{"compound": "Ge vacancy near the GeO2/Ge(001) interface", "system": "0.9 Å into the Ge from interface 1, at a site bonded to 2 Ge + 2 O", "method": "TASK", "remark": "one site in one model; the defect moves or rebonds away from this site; includes a wider rearrangement of the stack; not converged with the cell's size; the same calculation in HSE06 missed its lab check", "transition level above valence band of Ge (0/-2) [eV]": 0.64}
{"compound": "interstitial H near the Ge(001)/Al2O3 interface", "system": "5.8 Å into the amorphous Al2O3 from interface 2, the lower (001) face of Ge against Al2O3, bonded to 1 O at charge +1, bonded to 2 Al at charge -1", "method": "TASK", "remark": "one site in one model; one charge is only metastable; includes a wider rearrangement of the stack; its depth differs with its charge; the same calculation in HSE06 missed its lab check", "transition level above valence band of Ge (+1/-1) [eV]": 1.53}
{"compound": "V_O defect in the interface region of HfO2 on Ge(001)", "system": "0.4 Å into the amorphous HfO2 from interface 1, the upper (001) face of Ge against HfO2, at a site bonded to 2 Ge + 1 Hf", "method": "HSE06", "remark": "one site in one model; one charge is only metastable; includes a wider rearrangement of the stack; this method missed its lab check", "transition level above valence band of Ge (0/-1) [eV]": 1.04, "transition level below conduction band of Ge (0/-1) [eV]": -0.37, "transition level above valence band of amorphous HfO2 (0/-1) [eV]": 2.93, "transition level below conduction band of amorphous HfO2 (0/-1) [eV]": 2.62}